Simulation summary

α-Al2O3 (R-3c), C on Al's site next to Si on Al's site, charge +1, C3 symmetry by PBEsol at r2SCAN's lattice -> average C–O bond length over 3 bonds to the defect C 1.395 Å, average Si–O bond length over 3 bonds to the defect Si 1.766 Å